Simulation summary

We ran rev-vdW-DF2//r²SCAN+rVV10 on the reaction N-H* + AlH3(NEtMe2) → N-AlH2(NEtMe2)* + H2 (first ligand exchange) on β-Si₃N₄(0001) functionalized with 6.0 NH₂ and 6.0 NH per square nanometer (1.50 nm² supercell) (remark: not checked against measurements) and found that its adsorption energy before reaction (negative if bound) is -0.75 eV, its reaction energy (from the separated reactants to the separated products) is -1.07 eV, its reaction energy (from the separated reactants to the separated products, at the best site found) is -1.12 eV and its reaction energy (from the separated reactants to the adsorbed products, before desorption) is -0.78 eV.
We ran r²SCAN+rVV10 on the reaction O-WF5* + AcOH → O-WF4(OAc)* + HF (co-reactant's ligand exchange; following O-H* + WF6 → O-WF5* + HF; the grafted W is bonded to one O of the surface) on low-cristobalite SiO₂(101) carrying 4.9 single (Q³) SiOH groups per 100 Å² (1.63 nm² supercell) (remark: not checked against measurements) and found that its adsorption energy before reaction (negative if bound) is -0.97 eV, its reaction energy (from the separated reactants to the separated products) is 0.22 eV, its reaction energy (from the separated reactants to the separated products, at the best site found) is 0.04 eV, its reaction energy (from the separated reactants to the adsorbed products, before desorption) is -0.39 eV and its desorption energy of the gaseous product is 0.61 eV.
We ran rev-vdW-DF2//r²SCAN+rVV10 on the reaction InMe3 → InMe2* + Me* (dissociative adsorption) on adsorbate-free InP(110) (1.47 nm² surface cell) (remark: not checked against measurements) and found that its adsorption energy before reaction (negative if bound) is -1.12 eV, its reaction energy (from the separated reactants to the product) is -1.31 eV and its reaction energy (from the separated reactants to the product, at the best site found) is -1.44 eV.
We ran r²SCAN+rVV10 on the reaction Si2Cl6(g) → Si2Cl5* + Cl* (dissociative adsorption; the two halves go to facing atoms of two dimer rows) at whichever two nearby dimer atoms give the lowest path (bare Ge and bare Ge) on 2×1-reconstructed clean Ge(001) (2.56 nm² surface cell) (remark: not checked against measurements) and found that its adsorption energy before reaction (negative if bound) is -0.69 eV, its reaction energy (from the separated reactants to the product) is -1.51 eV and its reaction energy (from the separated reactants to the product, at the best site found) is -1.96 eV.
We ran rev-vdW-DF2//r²SCAN+rVV10 on the ligand transfer F* + B(CH3)3 → CH3* + BF(CH3)2, which hands CH3 to the added Al atom (originally bonded to 5 F) on α-AlF₃(011̄2) + 1 AlF₃ (1.92 nm² surface cell) (remark: not checked against measurements) and found that its adsorption energy before reaction (negative if bound) is -0.54 eV, its reaction energy (from the separated reactants to the adsorbed products, before desorption) is -0.09 eV and its reaction energy (from the separated reactants to the separated products, in the surface's lowest form found) is 0.15 eV.
We ran ωB97M-V//r²SCAN+rVV10 on the ligand transfer F* + BBr3 → Br* + BFBr2, which hands Br to a top In atom (originally bonded to 6 F) on InF3(01-12) (1.17 nm² cell) (remark: not checked against measurements) and found that its adsorption energy before reaction (negative if bound) is -1.55 eV, its reaction energy (from the separated reactants to the separated products) is -1.21 eV and its reaction energy (from the separated reactants to the adsorbed products, before desorption) is -1.31 eV.
We ran rev-vdW-DF2//r²SCAN+rVV10 on the ligand transfer O* + COCl2 → O-COCl* + Cl*, which hands Cl to a top Mg atom (originally bonded to 5 O) on clean (100) surface of MgO (1.41 nm² surface cell) (remark: not checked against measurements) and found that its adsorption energy before reaction (negative if bound) is -0.37 eV and its reaction energy (from the separated reactants to the product) is -1.22 eV.
When the ligand transfer F* + Si(CH3)3(OCH3) → OCH3* + SiF(CH3)3, which hands OCH3 to a top Al atom (originally bonded to 3 O and 3 F) on fluorinated alpha-Al₂O₃(0001), 15.3 F/nm² (1.37 nm² surface cell) is calculated with r²SCAN+rVV10 (remark: not checked against measurements), the adsorption energy before reaction (negative if bound) is -0.42 eV and the reaction energy (from the separated reactants to the separated products, in the surface's lowest form found) is -0.38 eV.
We ran HSE06-D3(BJ)//r²SCAN+rVV10 on the etch step (*Si)2SiCl2 + H(g) → (*Si)SiHCl2 + *Si• (H• breaking the Si-Si back bond; once the site has reacted with 1 Cl2) on Si(111), with one Cl on each top Si atom (1.15 nm² cell) (remark: not checked against measurements; an adsorbed atom starts beneath the surface; includes the strain of a crowded layer) and found that its adsorption energy before reaction (negative if bound) is -0.03 eV.
We ran HSE06-D3(BJ)//r²SCAN+rVV10 with a ωB97M-V cluster correction on the reaction GaCl3(g) → GaCl2* + Cl* (dissociative adsorption; GaCl2 goes to the Sn atom and Cl to the Ge atom) at the two atoms of one dimer (bare Ge and bare Sn) on H/Ge(001)-(2×1), H-covered everywhere but the reaction site (2.56 nm² surface cell) (remark: not checked against measurements) and found that its adsorption energy before reaction (negative if bound) is -2.11 eV.
We ran RPBE//r²SCAN+rVV10 on the reaction PH3(g) → PH2* + H* (dissociative adsorption; PH2 goes to the Al atom and H to the Sb atom) at two bonded surface atoms (bare Al and bare Sb) on clean (110)-oriented AlSb surface (1.61 nm² surface cell) (remark: not checked against measurements) and found that its adsorption energy before reaction (negative if bound) is -0.43 eV, its reaction energy (from the separated reactants to the product) is 0.27 eV and its reaction energy (from the separated reactants to the product, at the best site found) is -0.06 eV.
When the reaction O-Hf(NEtMe)3* + O → O-HfO(NEtMe)2* + NEtMe (ligand's substitution by a radical; following O-H* + Hf(NEtMe)4 → O-Hf(NEtMe)3* + HNEtMe; the grafted Hf is bonded to two O of the surface) on hydroxylated monoclinic HfO2(-111), with 2.3 terminal OH and 2.3 bridging OH per nm² (1.31 nm² cell) is calculated with HSE06-D3(BJ)//r²SCAN+rVV10 (remark: not checked against measurements; an electron probably moves on adsorption; its electronic state is in doubt; the surface has already gained unpaired spins), the adsorption energy before reaction (negative if bound) is -1.52 eV.
When the etch step *InCl2 + Cl2(g) → *InCl2-Cl + Cl (on 1 As) (Cl2 splitting its Cl-Cl bond; once the site has reacted with 2 Cl2) on bare InAs(110) (1.57 nm² cell) is calculated with rev-vdW-DF2//r²SCAN+rVV10 (remark: not checked against measurements), the adsorption energy before reaction (negative if bound) is -0.66 eV and the energy of the same dissociation (from the separated reactants to its lowest product found, which may be bonded otherwise than in the equation) is -2.29 eV.
When the reaction PH2C(CH3)3(g) → PHC(CH3)3* + H* (dissociative adsorption; PHC(CH3)3 goes to the Ga atom and H to the P atom) at two bonded surface atoms (bare Ga and bare P) on adsorbate-free GaP(110) (1.25 nm² supercell) is calculated with RPBE//r²SCAN+rVV10 (remark: not checked against measurements), the adsorption energy before reaction (negative if bound) is -0.30 eV and the reaction energy (from the separated reactants to the product) is 0.00 eV.
We ran ωB97M-V//r²SCAN+rVV10 on the ligand transfer F* + ZrCl4 → Cl* + ZrFCl3, which hands Cl to a top Zn atom (originally bonded to 4 F and 1 O) on (101̄0) surface of fluorinated wurtzite-type ZnO, 11.9 F atoms/nm² (1.34 nm² surface cell) (remark: not checked against measurements; other bonds change too; the surface is metastable, as it has a lower form) and found that its adsorption energy before reaction (negative if bound) is -2.36 eV.
We ran HSE06-D3(BJ)//r²SCAN+rVV10 on the reaction H2(g) + C2H5* → H* + C2H6(g) (exchange with a surface group; the molecule's H atom bonds to the surface group's C atom, and the rest of the molecule stays on the surface) at a surface In atom on otherwise clean InN(101̄0) surface (H on an adjacent N, 1.61 nm² surface cell) (remark: not checked against measurements) and found that its adsorption energy before reaction (negative if bound) is -0.18 eV, its reaction energy (from the separated reactants to the separated products) is 0.21 eV, its reaction energy (from the separated reactants to the adsorbed products, before desorption) is -0.23 eV and its desorption energy of the gaseous product is 0.43 eV.